Computed values

Formula & Space group & Functional & Atomic volume [Å³ per atom] \\
\hline
monoclinic hafnium zirconium oxide (HfZr2O) & C2 & r²SCAN & 17.6 \\